Computed values

The band of the symmetric Ir-N stretch of N bonded to two C and two Ir (mixed with the skeletal bend at Si bonded to three C and Ir; one mode per cell) at the reacting site before the step SiMe3* → SiMe2* + Me* (earlier: SiMe3(NMe2) dissociates at its bond to NMe2) on pristine Ir(111) (A_cell = 1.0 nm²) was studied in rev-vdW-DF2 (remark: such values missed their lab check in r2SCAN+rVV10), where its harm. freq. equals 306 cm-1.